Computed values

| compound | space group | system | functional | remark | ⁴⁷Ti principal hyperfine coupling constant (smallest in magnitude) [MHz] | intermediate-magnitude principal value of the ⁴⁷Ti hyperfine tensor [MHz] | ⁴⁷Ti principal hyperfine coupling constant (largest in magnitude) [MHz] | a_iso^core(⁴⁷Ti) [MHz] |
|---|---|---|---|---|---|---|---|---|
| rutile TiO₂ | P4₂/mnm, No. 136 | Ni-for-Ti substitution, charge -2, spin 1, about D2h symmetry, nucleus: Ti with 6 O at 1.87 to 2.00 Å, 3.54 Å from the atom with the most spin, mean of 4 alike | HSE06 | hardly checked against measurements for such a metal | 0.03 | 0.27 | 0.58 | 0.26 |